{"formula": "Bi7SbSe12", "sg": "Pm", "xc": "rVV10", "volume per atom [Å³ per atom]": 29.5}
{"formula": "ordered GaP0.5As0.25Sb0.25", "sg": "I-42m", "xc": "PBEsol", "enthalpy of formation [eV atom⁻¹]": -0.27}
{"formula": "Sr2AuO2I", "sg": "R-3m", "xc": "r²SCAN", "remark": "doubtful", "hole effective mass (harmonic mean over directions) [m_0]": 6.565}
{"formula": "YRuAl", "sg": "P-6m2", "case": "in the YRuGa lattice", "xc": "r²SCAN", "basal-plane ρλ [10⁻¹⁶ Ω m²]": 9.053, "bulk resistivity × MFP, c direction [10⁻¹⁶ Ω m²]": 24.46}
{"formula": "LaRuCoB2", "sg": "I-4m2", "xc": "HSE06", "calculated bandgap [eV]": 0.00}
{"formula": "MnAu7", "sg": "I4/mmm", "xc": "MACE-MPA-0 (machine-learned potential)", "remark": "doubtful", "K0 [GPa]": 127}
{"formula": "YScAl2N4", "sg": "C2/m", "case": "biaxially strained by -1.2% in the (010) plane", "xc": "HSE06", "calculated bandgap [eV]": 1.82}
{"formula": "Pt3TeS4Se", "sg": "R3", "xc": "r²SCAN+rVV10", "remark": "doubtful: it includes the strain energy of another functional's geometry", "enthalpy of formation [eV atom⁻¹]": -0.46}